Computed values

## Se3 Sr2 Te3 (No. 8)
r2SCAN results
E<sub>form</sub>: -1.07 eV/atom

## F6 Ga1 In1 (No. 148)
PET-MAD-S 1.6 (machine-learned potential) results
E<sub>form</sub>: -2.88 eV/atom